Within HSE06+D3, Te2BiAsCl2 (Cm, No. 8) is found to have an energy of mixing ΔE_mix (reference states: TeAsCl and TeBiCl, both in space group P63mc) of -0.686 meV atom⁻¹.
Within HSE06+D3, Te4BiAs3Cl4 (Cm, No. 8) is found to have an energy of mixing ΔE_mix (reference states: TeAsCl and TeBiCl, both in space group P63mc) of 7.445 meV atom⁻¹.